Simulation summary

rhombohedral In2Zn2CdO6 (space group R3m) (+3% isotropic strain within the (11-20) plane) was studied in DFT-PBEsol (remark: doubtful: two programs disagree under PBEsol), where its strain energy E_s equals 12.88 meV per atom.

Within DFT (LDA), rock-salt MgSe (space group Fm-3m) (biaxially strained by +4.5% in the (110) plane, cell otherwise fixed) is found to have a strain energy E_s of 36.50 meV per atom and a mean in-plane stress σ_∥ (positive = tensile) of 6.228 GPa.

trigonal Mo4W3Nb2 (space group P-3m1) (+1% isotropic strain within the (0001) plane) was studied in PET-MAD-S 1.6 (machine-learned potential), where its strain energy E_s equals 3.329 meV per atom and its mean in-plane stress σ_∥ (positive = tensile) equals 3.281 GPa.

chalcopyrite InLiTe2 (+2.4% isotropic strain within the (110) plane) was studied in PET-OMat-S (machine-learned potential), where its strain energy E_s equals 5.028 meV per atom and its mean in-plane stress σ_∥ (positive = tensile) equals 0.984 GPa.

trigonal ordered Cd0.5Zn0.5S (space group P3m1) (+2% isotropic strain within the (0001) plane) was studied in MACE-MPA-0 (machine-learned potential), where its strain energy E_s equals 5.832 meV per atom and its mean in-plane stress σ_∥ (positive = tensile) equals 1.961 GPa.

Within rigid-ion Morse (force field), akimotoite (MgSiO3) (space group R-3) (+4.5% uniaxial strain along [0001], other dimensions held) is found to have a strain energy E_s of 19.17 meV per atom and a uniaxial stress (tension positive) of 14.15 GPa.

Within DFT (r2SCAN), rhombohedral ZnCd4STe4 (space group R3m) (biaxially strained by -1.5% in the (11-20) plane, cell otherwise fixed) is found to have a strain energy E_s of 4.752 meV per atom and a mean in-plane stress σ_∥ (positive = tensile) of -1.645 GPa.

In2Al5As4Bi3 (space group R3m) (+0.8% uniaxial strain along [1-100]) was studied in HISS, where its strain energy E_s equals 0.573 meV per atom and its uniaxial stress (tension positive) equals 0.806 GPa.

Within Stillinger-Weber (force field), monoclinic Zn2HgCdTe4 (space group Cm) (uniaxially strained by +2% along [100], zero transverse strain) is found to have a strain energy E_s of 3.012 meV per atom and a uniaxial stress (tension positive) of 1.575 GPa.

In4Al2PSb5 (space group P3m1) (+1.5% biaxial strain in the (0001) plane) was studied in PET-OMat-S (machine-learned potential), where its strain energy E_s equals 3.979 meV per atom and its mean in-plane stress σ_∥ (positive = tensile) equals 1.292 GPa.

Within GFN1-xTB (tight binding), trigonal Al3P2As (space group P3m1) (uniaxially strained by +1.5% along [1-100], zero transverse strain) is found to have a strain energy E_s of 1.798 meV per atom and a uniaxial stress (tension positive) of 1.764 GPa.

chalcopyrite SnCdAs2 (uniaxially strained by +1% along [110]) was studied in DFT (r2SCAN), where its strain energy E_s equals 0.596 meV per atom and its uniaxial stress (tension positive) equals 0.673 GPa.